Computed values

At the revPBE+D3(BJ) level, MgLu$_2$O$_4$ (I4/mmm, tetragonal) shows a calculated band gap E$_g$ of 3.42 eV.